[DFT-PBEsol] HfSn₃S₄Te₄ [C2]: DOS within ~0.4 eV of E_F = 0.363 states/eV per atom